First-principles data

We ran r2SCAN+rVV10 on the reaction O-H* + SnCl4 → O-SnCl3* + HCl on methylated a-SiO₂ representing SiOCH, with surface densities of 2.8 nm⁻² for Si-CH₃ and 1.4 nm⁻² for OH (1.45 nm² cell) (remark: one patch of a glass that a learned potential made; the slab may have a lower form) and found that its H-Cl distance at the transition state (a bond that the reaction forms) is 1.47 Å, its Sn-O distance at the transition state (a bond that the reaction forms) is 2.02 Å, its O-H distance at the transition state (a bond that the reaction breaks) is 1.31 Å, its Sn-Cl distance at the transition state (a bond that the reaction breaks) is 2.83 Å, its lower bound on the transition state's imaginary frequency is 418 cm-1 and its zero-point correction to the transition-state energy (relative to the separated reactants) is -0.11 eV. When the reaction Cl* + H* → HCl(g) (recombinative desorption; both atoms leave one Si atom) with both atoms from the first of two neighbouring top atoms that aren't dimerised (SiH-Cl and SiH-H) on otherwise H-covered Ge(001)-2×1, with its top layer of Si (2.56 nm² cell) is calculated with r2SCAN+rVV10, the H-Cl distance at the transition state (a bond that the reaction forms) is 1.44 Å, the Si-H distance at the transition state (a bond that the reaction breaks) is 1.80 Å, the Si-Cl distance at the transition state (a bond that the reaction breaks) is 2.87 Å and the lower bound on the transition state's imaginary frequency is 136 cm-1. When the reaction H* + Cl* → HCl(g) (recombinative desorption) at neighbouring atoms of two dimers in one row (Ge-H and Sn-Cl) on otherwise clean Ge(001)-2×1 (2.56 nm² cell) is calculated with r2SCAN+rVV10 (remark: the saddle may be that of another motion), the H-Cl distance at the transition state (a bond that the reaction forms) is 1.29 Å, the Ge-H distance at the transition state (a bond that the reaction breaks) is 3.73 Å, the Sn-Cl distance at the transition state (a bond that the reaction breaks) is 3.02 Å and the lower bound on the transition state's imaginary frequency is 163 cm-1. When the reaction O-H* + HfCl4 → O-HfCl3* + HCl (first ligand exchange) on anatase TiO₂(001) surface hydroxylated with 4.7 singly coordinated (terminal) OH per nm² (1.28 nm² cell) is calculated with r2SCAN+rVV10, the H-Cl distance at the transition state (a bond that the reaction forms) is 1.57 Å, the Hf-O distance at the transition state (a bond that the reaction forms) is 2.09 Å, the O-H distance at the transition state (a bond that the reaction breaks) is 1.19 Å, the Hf-Cl distance at the transition state (a bond that the reaction breaks) is 3.28 Å and the lower bound on the transition state's imaginary frequency is 137 cm-1.